Computed values

Compound  Case  Theory  Remark  Result
bare monoclinic ZrO2(001)  ordered monolayer of the carboxylic acid C11H5F17O2 (R-COOH → RCOO* + H*, R = 1H,1H,2H,2H-perfluorodecyl, H* on a surface anion), 2.48 molecules per nm², 2 per cell  optB88-vdW on rev-vdW-DF2 geometries  this kind of calculation missed its lab check; such changes were mostly too negative; the surface may rebuild to a lower form; includes a rearrangement of the surface  ΔΦ (vacuum level shift, no band bending) -0.39 eV
amorphous Ga-Zn oxide (Ga:Zn = 5:1)  Ga atom (neighbours O at 1.88, 1.90, 1.94 and 1.97 Å; H at 1.74 Å; nearest metal Ga at 2.93 Å; 1.74 Å from the defect) at an O vacancy holding two H (charge 0; as two H on metals; the missing O was bonded to 3 Ga; nearest metals Ga at 1.7 Å, Ga at 1.9 Å, Ga at 2.1 Å, Zn at 2.9 Å and Ga at 3.0 Å)  r²SCAN ΔSCF  not checked against measurements; a learned potential made the glass  XPS chemical shift ΔE<sub>b</sub> of the Ga 2p level relative to its mean in the defect-free film -0.02 eV